DFT results

Sn2P2S6 (Cm) by r2SCAN+rVV10 => ΔH$_f$ -0.39 eV atom⁻¹
CuIn$_5$Se$_4$S$_4$ (F$\bar{4}$3m, no. 216) by r2SCAN+rVV10 => ΔH$_f$ -0.68 eV atom⁻¹
KNaNi$_2$F$_6$ (Pmn2$_1$, no. 31) by r2SCAN meta-GGA => ΔH$_f$ -2.58 eV atom⁻¹
Nb$_5$Al$_4$C$_5$N$_4$ (R3m, no. 160) by r2SCAN meta-GGA => ΔH$_f$ -0.98 eV atom⁻¹
CaIrSi (P4/nmm, no. 129) by r2SCAN+rVV10 => ΔH$_f$ -0.86 eV atom⁻¹
cubic ZrO2 (Fm-3m) by DFT (PBE) => ΔH$_f$ -3.35 eV atom⁻¹ [experiment: ZrO2 (phase not stated): formation enthalpy -1090 kJ/mol]
NbMn$_6$Ge$_6$ (P6/mmm, no. 191) by r2SCAN meta-GGA => ΔH$_f$ -0.19 eV atom⁻¹
LiO$_2$ (lithium superoxide) (R$\bar{3}$m, no. 166) by r2SCAN+rVV10 => ΔH$_f$ -1.03 eV atom⁻¹
Li$_4$IrO$_4$ (I4/m, no. 87) by r2SCAN meta-GGA => ΔH$_f$ -1.68 eV atom⁻¹
Cs$_4$Ni$_3$PtO$_8$ (Cm, no. 8) by r2SCAN meta-GGA => ΔH$_f$ -1.26 eV atom⁻¹
tetragonal SmPd2Sb2 (P4/nmm, tetragonal) by r2SCAN meta-GGA => ΔH$_f$ -0.83 eV atom⁻¹
CsLuO2 (P4/nmm) by DFT (PBE) => ΔH$_f$ -2.58 eV atom⁻¹